Y3BiO2S4 (space group Cm, No. 8) by GGA-PBEsol (remark: doubtful: the cell and its end members may not have kept one structure) => alloy formation enthalpy from the Ibam parent compounds Bi2OS2 and Y2OS2 6.787 meV per atom